Simulation summary

Within r2SCAN + transition-state theory with r2SCAN vibrations, Re2Al (I4/mmm) (Re-rich by 0.2 at.%) (remark: this method missed its lab check on diffusion in compounds; a lower path may exist) is found to have a Arrhenius activation energy at 300 °C of the net-transport (not tracer) diffusivity of Re (along c) of 6.68 eV, a log10 of the net-transport (not tracer) diffusivity of Re in cm²/s at 100 °C (along c) of -89.5, a log10 of the net-transport (not tracer) diffusivity of Re in cm²/s at 300 °C (along c) of -58.6, a log10 of the net-transport (not tracer) diffusivity of Re in cm²/s at 400 °C (along c) of -49.8, a prefactor of the net-transport (not tracer) diffusivity of Re (along c) of 2 cm²/s and an activation volume of the net-transport (not tracer) diffusivity of Re (along c) of 1.02 atomic volumes.